First-principles data

* Pd5Rh(101) slab (P4/mmm), 8.0 Å film: DFT-r2SCAN surface energy 1.9 J/m2
* RuY2F2(100) slab (I4/mmm), 7.0 Å film: DFT-r2SCAN (remark: doubtful: it includes the strain energy of another functional's geometry) surface energy 1.3 J/m2
* Ta2C(10-11) slab (P-31m), 10.1 Å film: DFT-r2SCAN surface energy 3.2 J/m2
* Al2Ti6C(111) slab (Fm-3m), 18.9 Å film: SevenNet-0 (machine-learned potential) surface energy 1.6 J/m2
* ZrSrO3(110) slab (C2/c), 11.1 Å film: DFT-r2SCAN surface energy 1.7 J/m2
* Y2Pt6P (R-3m), (10-11) surface, 14.0 Å film: DFT-r2SCAN surface energy 1.4 J/m2
* SnCdCl6(10-10) slab (R-3), 9.0 Å film: DFT (LDA) (remark: doubtful: it includes the strain energy of another functional's geometry) surface energy 0.2 J/m2
* BiPd2Ca2(100) slab (P4/mbm), 7.8 Å film: rev-vdW-DF2 (remark: doubtful: it includes the strain energy of another functional's geometry) surface energy 1.0 J/m2